DFT results

With MS-PBEl, we obtain for Mg3ZnSeS2Te (#5) a calculated band gap of 2.02 eV.
Calculations on La6GdSe8 (Fm-3m) with PET-OMat-S (machine-learned potential) yield an energy of formation of -2.00 eV per atom.